Computed values

formula & space group & case & method & remark & conduction-band effective mass [m_e] \\
\hline
orthorhombic ZrTi₃O₈ & Cmmm & ε_biax = -2.4% in the (010) plane & GFN1-xTB (tight binding) & doubtful & 1.49 \\
cubic BaCaZrTiO₆ & F-43m & - & r2SCAN & - & 0.66 \\
monoclinic Cs₂PNO₆ & Pm & - & vdW-DF-cx & - & 1.08 \\
rhombohedral InGaSe₂ & R3m & - & PBEsol+D3(BJ) & - & 0.07 \\
MgGaAlSe4 & I-4 & - & r2SCAN & - & 0.24 \\
rhombohedral ScBiAl₂O₆ & R32 & - & PBE & - & 0.50 \\
spinel cadmium aluminate & - & -0.8% uniaxial deformation along [001] & LDA & - & 0.31 \\
orthorhombic Hf₃ZrO₈ & Pmm2 & -1% uniaxial deformation along [001] & PBEsol & - & 0.76 \\